Simulation summary

DFT-PBE predicts that ordered Cu3Al0.5Ga0.5 (Pmm2) (under 15 GPa pressure) has a volume per atom of 12 A^3/atom.
revPBE gives Ba2ZnMoO6 (Fm-3m) a volume per atom of 14 A^3/atom.